Crystal, Case, Method, Remark, "Energy required to push the molecule through the adsorbed layer, relative to the gas [eV]"
TiBr4 adsorbed on Si-terminated C54-TiSi2(111) precovered with 17.6 H per nm², 1.36 nm² cell, optB88-vdW//rev-vdW-DF2, "the layer has a lower arrangement that the search missed; the search may have missed a lower arrangement of the layer; may include a further rebuilding of the surface; a rough estimate, and no saddle; the path's top lies elsewhere", 0.17